DFT results

ZrCoSb in P6₃mc, #186
functional: r²SCAN
enthalpy of formation: -0.60 eV per atom

CaGeN2 in I-42d
functional: r²SCAN
enthalpy of formation: -0.80 eV per atom

Zr3SnO8 in P-43m
functional: r²SCAN
enthalpy of formation: -3.23 eV per atom

Sr₄Al₇Si₁₆ in P4̄3n, #218
functional: r²SCAN
enthalpy of formation: -0.19 eV per atom